Computed values

compound; space group; functional; result
Sc4PdGa3; Pmm2, no. 25; DFT-r2SCAN; "Ga–Ga nearest-neighbor distance 2.65 Å; shortest Pd–Ga distance 2.70 Å; shortest Sc–Pd distance 2.78 Å; shortest Sc–Ga distance 2.79 Å"
V(OH)F; P212121; r2SCAN+U; "shortest O–H distance 0.97 Å; shortest H–F distance 1.80 Å; shortest V–O distance 2.12 Å"
V5CoIr4; P4/mmm, no. 123; DFT-r2SCAN; "shortest V–Co distance 2.50 Å; shortest V–Ir distance 2.60 Å"
C20H28Cl2CoN8O12; P-1; r2SCAN+rVV10; "shortest O–H distance 0.98 Å; shortest C–H distance 1.08 Å; N–N nearest-neighbor distance 1.31 Å; shortest C–N distance 1.34 Å; shortest O–Cl distance 1.44 Å; shortest Co–O distance 2.06 Å"
Ca4MgPd3; I4/mcm; DFT-r2SCAN; "shortest Mg–Pd distance 2.79 Å; Pd–Pd nearest-neighbor distance 2.91 Å; shortest Ca–Pd distance 3.01 Å"
Pr2Cu2O5; Pbam, no. 55; r2SCAN+U; "shortest Cu–O distance 1.91 Å; shortest Pr–O distance 2.49 Å"
Rb3Co2Cl8; R-3m; r2SCAN+U+rVV10; "shortest Co–Cl distance 2.21 Å; shortest Rb–Cl distance 3.16 Å"
RhPtGa2; P4/mmm, no. 123; DFT-r2SCAN; "shortest Pt–Ga distance 2.66 Å; shortest Rh–Ga distance 2.66 Å"